[DFT-LDA] wurtzite AlN with La on 16.7% of the cation sites, (0001) film at +2% biaxial strain, one quasi-random Al40La8N48 cell, single domain (remark: not checked against measurements): elastic constant C11 = 259 GPa, elastic constant C12 = 114 GPa, elastic constant C13 = 105 GPa, elastic constant C33 = 267 GPa, elastic constant C44 = 82 GPa
[r²SCAN+rVV10] (Zn, Zr)-codoped w-Al0.75Sc0.25N with Zn on 2.08% and Zr on 2.08% of cation sites, unstressed single-domain crystal, disorder represented by a single Al34Sc12ZrZnN48 quasirandom cell (remark: not checked against measurements): elastic constant C11 = 323 GPa, elastic constant C12 = 148 GPa, elastic constant C13 = 130 GPa, elastic constant C33 = 246 GPa, elastic constant C44 = 102 GPa
[GGA-PBEsol] wurtzite AlN doped with 33.3% Dy on the cation sites, unstressed single-domain crystal, disorder represented by a single Al32Dy16N48 quasirandom cell (remark: not checked against measurements): elastic constant C11 = 244 GPa, elastic constant C12 = 129 GPa, elastic constant C13 = 120 GPa, elastic constant C33 = 216 GPa, elastic constant C44 = 71 GPa
[r²SCAN+rVV10] polar orthorhombic (Pca21) HfO2 with W on 6.25% of the cation sites and compensating vacancies on 3.12% of the cation sites, stress-free, one quasi-random Hf29W2O64 cell, single domain, axis 1 the long one and 3 along the polarization as counted from fluorite (remark: not checked against measurements): elastic constant C11 = 350 GPa, elastic constant C22 = 373 GPa, elastic constant C33 = 362 GPa, elastic constant C23 = 119 GPa, elastic constant C13 = 98 GPa, elastic constant C12 = 133 GPa
[r²SCAN] polar orthorhombic (Pca21) ZrO2 with N on 3.12% of the anion sites and compensating vacancies on 1.56% of the O sites, (111) film at 0% biaxial strain, Zr32O61N2 cell, single domain, axis 1 the long one and 3 along the polarization as counted from fluorite (remark: not checked against measurements): elastic constant C11 = 356 GPa, elastic constant C22 = 386 GPa, elastic constant C33 = 389 GPa, elastic constant C23 = 130 GPa, elastic constant C13 = 107 GPa, elastic constant C12 = 138 GPa
[HSE] ZrO2:(Al,F) in the polar Pca2₁ phase, 3.12% cation-site Al and 1.56% anion-site F, σ = 0, Zr31AlO63F SQS (one configuration), monodomain, direction 1 = longest axis, direction 3 = +P defined from the fluorite structure (remark: not checked against measurements): elastic constant C11 = 323 GPa, elastic constant C22 = 396 GPa, elastic constant C33 = 393 GPa, elastic constant C23 = 131 GPa, elastic constant C13 = 91 GPa, elastic constant C12 = 123 GPa
[r²SCAN+rVV10] Si-doped wurtzite Al0.75Sc0.25N with Si on 6.25% of cation sites and charge-compensating vacancies on 2.08% of cation sites, (0001) monodomain film, in-plane biaxial strain 0%, a single quasi-random Al32Sc12Si3N48 configuration (remark: not checked against measurements): elastic constant C11 = 324 GPa, elastic constant C12 = 145 GPa, elastic constant C13 = 119 GPa, elastic constant C33 = 241 GPa, elastic constant C44 = 101 GPa
[r²SCAN+rVV10] polar orthorhombic (Pca21) HfO2 with Mg on 3.12% of the cation sites and compensating vacancies on 1.56% of the O sites, (001) film at 0% biaxial strain, one quasi-random Hf31MgO63 cell, single domain, axis 1 the long one and 3 along the polarization as counted from fluorite (remark: not checked against measurements): elastic constant C11 = 393 GPa, elastic constant C22 = 404 GPa, elastic constant C33 = 403 GPa, elastic constant C23 = 132 GPa, elastic constant C13 = 117 GPa, elastic constant C12 = 151 GPa
[DFT-LDA] (In, Y)-codoped w-AlN with In on 16.7% and Y on 16.7% of cation sites, unstressed single-domain crystal, disorder represented by a single Al32In8Y8N48 quasirandom cell (remark: not checked against measurements): elastic constant C11 = 283 GPa, elastic constant C12 = 135 GPa, elastic constant C13 = 118 GPa, elastic constant C33 = 270 GPa, elastic constant C44 = 78 GPa
[r²SCAN+rVV10] (Zn, Si)-codoped w-Al0.67Sc0.33N with Zn on 8.33% and Si on 8.33% of cation sites, unstressed single-domain crystal, disorder represented by a single Al24Sc16Si4Zn4N48 quasirandom cell (remark: not checked against measurements): elastic constant C11 = 300 GPa, elastic constant C12 = 147 GPa, elastic constant C13 = 132 GPa, elastic constant C33 = 207 GPa, elastic constant C44 = 93 GPa
[GGA-PBEsol] (Mg, W)-codoped w-AlN with Mg on 12.5% and W on 4.17% of cation sites, unstressed single-domain crystal, disorder represented by a single Al40Mg6W2N48 quasirandom cell (remark: not checked against measurements): elastic constant C11 = 330 GPa, elastic constant C12 = 130 GPa, elastic constant C13 = 108 GPa, elastic constant C33 = 266 GPa, elastic constant C44 = 99 GPa
[r²SCAN+rVV10] wurtzite AlN with Mg on 4.17% of the cation sites and Ti on 4.17% of the cation sites, stress-free, one quasi-random Al44Mg2Ti2N48 cell, single domain (remark: not checked against measurements): elastic constant C11 = 388 GPa, elastic constant C12 = 141 GPa, elastic constant C13 = 112 GPa, elastic constant C33 = 350 GPa, elastic constant C44 = 117 GPa
[r²SCAN] (Ca, Si)-codoped w-GaN with Ca on 8.33% and Si on 8.33% of cation sites, (0001) monodomain film, in-plane biaxial strain -2%, a single quasi-random Ga40Ca4Si4N48 configuration (remark: not checked against measurements): elastic constant C11 = 348 GPa, elastic constant C12 = 148 GPa, elastic constant C13 = 109 GPa, elastic constant C33 = 377 GPa, elastic constant C44 = 78 GPa
[GGA-PBEsol] wurtzite Ga0.75Sc0.25N doped with 12.5% La on the cation sites, unstressed single-domain crystal, disorder represented by a single Ga30Sc12La6N48 quasirandom cell (remark: not checked against measurements): elastic constant C11 = 214 GPa, elastic constant C12 = 124 GPa, elastic constant C13 = 106 GPa, elastic constant C33 = 194 GPa, elastic constant C44 = 60 GPa
[r²SCAN+rVV10] wurtzite GaN with Y on 8.33% of the cation sites, (0001) film at -1% biaxial strain, one quasi-random Ga44Y4N48 cell, single domain (remark: not checked against measurements): elastic constant C11 = 335 GPa, elastic constant C12 = 149 GPa, elastic constant C13 = 115 GPa, elastic constant C33 = 350 GPa, elastic constant C44 = 83 GPa
[r²SCAN] wurtzite AlN doped with 8.33% Y on the cation sites, (0001) monodomain film, in-plane biaxial strain -2%, a single quasi-random Al44Y4N48 configuration (remark: not checked against measurements): elastic constant C11 = 385 GPa, elastic constant C12 = 163 GPa, elastic constant C13 = 120 GPa, elastic constant C33 = 373 GPa, elastic constant C44 = 99 GPa
[r²SCAN+rVV10] (Mg, Ta)-codoped w-AlN with Mg on 25% and Ta on 12.5% of cation sites, unstressed single-domain crystal, disorder represented by a single Al30Mg12Ta6N48 quasirandom cell (remark: not checked against measurements): elastic constant C11 = 308 GPa, elastic constant C12 = 130 GPa, elastic constant C13 = 113 GPa, elastic constant C33 = 233 GPa, elastic constant C44 = 95 GPa
[GGA-PBEsol] wurtzite AlN doped with 16.7% Sc on the cation sites, (0001) monodomain film, in-plane biaxial strain +3%, a single quasi-random Al40Sc8N48 configuration (remark: not checked against measurements): elastic constant C11 = 296 GPa, elastic constant C12 = 116 GPa, elastic constant C13 = 120 GPa, elastic constant C33 = 177 GPa, elastic constant C44 = 118 GPa
[DFT-LDA] Sn-doped wurtzite Zn0.67Mg0.33O with Sn on 4.17% of cation sites and charge-compensating vacancies on 4.17% of cation sites, unstressed single-domain crystal, disorder represented by a single Zn28Mg16Sn2O48 quasirandom cell (remark: not checked against measurements): elastic constant C11 = 188 GPa, elastic constant C12 = 116 GPa, elastic constant C13 = 99 GPa, elastic constant C33 = 128 GPa, elastic constant C44 = 44 GPa
[r²SCAN] HfO2 (polar orthorhombic Pca2₁) doped with Al on 6.25% of the cation sublattice and charge-balanced by vacancies on 1.56% of O sites, (111) film, -2% biaxial strain, Hf30Al2O63 SQS cell, single domain, axis 1 = long axis, axis 3 ∥ P (fluorite reference) (remark: not checked against measurements; the polar phase is strongly distorted): elastic constant C11 = 333 GPa, elastic constant C22 = 420 GPa, elastic constant C33 = 428 GPa, elastic constant C23 = 144 GPa, elastic constant C13 = 116 GPa, elastic constant C12 = 137 GPa
[r²SCAN] polar orthorhombic (Pca21) ZrO2 with Er on 6.25% of the cation sites and compensating vacancies on 1.56% of the O sites, (001) film at -2% biaxial strain, one quasi-random Zr30Er2O63 cell, single domain, axis 1 the long one and 3 along the polarization as counted from fluorite (remark: not checked against measurements): elastic constant C11 = 409 GPa, elastic constant C22 = 383 GPa, elastic constant C33 = 404 GPa, elastic constant C23 = 145 GPa, elastic constant C13 = 132 GPa, elastic constant C12 = 188 GPa
[GGA-PBEsol] polar Pca2₁ ZrO2 with cation-site fractions of 3.12% Lu and 3.12% Nb, σ = 0, Zr30LuNbO64 SQS (one configuration), monodomain, direction 1 = longest axis, direction 3 = +P defined from the fluorite structure (remark: not checked against measurements): elastic constant C11 = 358 GPa, elastic constant C22 = 371 GPa, elastic constant C33 = 359 GPa, elastic constant C23 = 124 GPa, elastic constant C13 = 109 GPa, elastic constant C12 = 142 GPa
[HSE] wurtzite AlN with Be on 12.5% of the cation sites and Sn on 12.5% of the cation sites, stress-free, one quasi-random Al36Be6Sn6N48 cell, single domain (remark: not checked against measurements): elastic constant C11 = 370 GPa, elastic constant C12 = 131 GPa, elastic constant C13 = 108 GPa, elastic constant C33 = 343 GPa, elastic constant C44 = 109 GPa
[DFT-LDA] wurtzite ZnO doped with 25% Ca on the cation sites, unstressed single-domain crystal, disorder represented by a single Zn36Ca12O48 quasirandom cell (remark: not checked against measurements): elastic constant C11 = 182 GPa, elastic constant C12 = 121 GPa, elastic constant C13 = 109 GPa, elastic constant C33 = 143 GPa, elastic constant C44 = 35 GPa